tetragonal intermetallic NbAl3 (I4/mmm, #139), F trapped at a vacancy of Al, minimum-energy V_Al site, F neighbors: 1 Al + 2 Nb, incl. E_f(V_Al), μ_F from HF consumed and H2 formed, μ_Al from elemental Al by RPBE on rescaled r²SCAN geometries (remark: not checked against measurements) => solution energy without ZPE correction 3.10 eV, dissolution energy with r2SCAN zero-point correction 3.04 eV
cubic nickel silicide (Ni3Si) (Pm-3m, #221), O_i, lowest-energy site, O coordinated by 1 Si and 3 Ni, O from H2O with H2 as by-product by PBEsol on rescaled r²SCAN geometries (remark: not checked against measurements) => solution energy without ZPE correction 3.71 eV, dissolution energy with r2SCAN zero-point correction 3.52 eV
interstitial Ga atom in normal-density a-SiO2 generated by bond switching, q = +1 e, Fermi level in mid-gap, arithmetic mean over the global-minimum sites of the cells by HSE06 on r²SCAN geometries (remark: not checked against measurements; the glass is a bond-switching model) => E_sol (ref. free Ga atom) -2.00 eV
Ni_i in a-SiN:H ([H] = 20 at.%), total cell charge 0, mean over cells of the lowest-energy site by r²SCAN (remark: not checked against measurements; the glass is a bond-switching model; the glass settled further in some cells) => solution energy with bulk nickel as the reference state 1.24 eV, E_sol (ref. free Ni atom) -3.36 eV
an extra Zn atom in amorphous Al3O3N, charge +2, Fermi level at mid-gap, mean over cells' lowest sites by r²SCAN+rVV10 on r²SCAN geometries (remark: not checked against measurements; a learned potential made the glass; the glass settled further in some cells) => solution energy with bulk zinc as the reference state 1.18 eV, E_sol (ref. free Zn atom) -0.51 eV
trigonal tungsten carbide (W2C) (P-31m, #162), Si_C, energetically preferred site among the inequivalent ones by r²SCAN (remark: not checked against measurements) => dissolution energy of Si with bulk Si and diamond as reference states 3.42 eV
amorphous silicon oxycarbide with 9% C and no H (modelled as Si42C10O64), one HF molecule, at one cell's lowest site, centred 2.59 Å from the nearest atom of the undisturbed glass, closest contact H to O 1.71 Å by rev-vdW-DF2 on r²SCAN+rVV10 geometries (remark: not checked against measurements; the glass is a bond-switching model; for the intact gas, which may also react with the glass) => incorporation energy relative to the isolated gas species (negative if bound) -0.47 eV
hexagonal tantalum aluminum carbide (Ta2AlC) (P63/mmc, #194), W_i by optB86b-vdW on r²SCAN geometries (remark: not checked against measurements) => impurity formation energy of W with μ_W = E_bulk(W) 3.10 eV
interstitial Au in amorphous As2Se3, q = +1 e, Fermi level in mid-gap, arithmetic mean over the global-minimum sites of the cells by PBEsol on r²SCAN geometries (remark: not checked against measurements; a learned potential made the glass; the guest binds to a flaw of the glass in some cells) => solution energy with bulk gold as the reference state 0.15 eV, E_sol (ref. free Au atom) -3.59 eV
interstitial Al in amorphous Ti47N33O20, relaxed from the largest voids, site-averaged by RPBE on r²SCAN geometries (remark: not checked against measurements; a learned potential made the glass) => solution energy with bulk aluminum as the reference state 0.40 eV
interstitial Ru in amorphous La2O3, q = -1 e, Fermi level in mid-gap, arithmetic mean over the global-minimum sites of the cells by r²SCAN (remark: not checked against measurements; a learned potential made the glass; charge or spin leaves the guest in some cells; the glass settled further in some cells) => solution energy with bulk ruthenium as the reference state 3.40 eV, E_sol (ref. free Ru atom) -2.87 eV
Sn_i in a-SiN:H ([H] = 20 at.%), q = +4 e, Fermi level in mid-gap, arithmetic mean over the global-minimum sites of the cells by r²SCAN (remark: not checked against measurements; the glass is a bond-switching model; the guest binds to a flaw of the glass in some cells) => solution energy with bulk tin as the reference state 7.98 eV, E_sol (ref. free Sn atom) 4.85 eV
HfN (Fm-3m), Ru on Hf's site by optB86b-vdW on r²SCAN geometries (remark: not checked against measurements) => defect formation energy of dissolved Ru, chemical potentials fixed by bulk Ru and bulk Hf 4.46 eV
cubic niobium carbide (NbC) (Fm-3m, #225), Cu_i by RPBE on r²SCAN geometries (remark: not checked against measurements; the ideal crystal is unstable in this method) => impurity formation energy of Cu with μ_Cu = E_bulk(Cu) 5.53 eV
interstitial Ru in amorphous Si4O5N2, q = +2 e, Fermi level in mid-gap, arithmetic mean over the global-minimum sites of the cells by HSE06 on r²SCAN geometries (remark: not checked against measurements; a learned potential made the glass) => E_sol (ref. free Ru atom) -0.51 eV
orthorhombic nickel silicide (NiSi) (Pnma, #62), P_i, most stable site, P takes a site of Ni and pushes that atom out, P next to 3 Ni and 4 Si, host Ni displaced off the lattice sites, P taken from P2 gas by PBEsol on rescaled r²SCAN geometries (remark: not checked against measurements) => solution energy without ZPE correction 1.46 eV, dissolution energy with r2SCAN zero-point correction 1.50 eV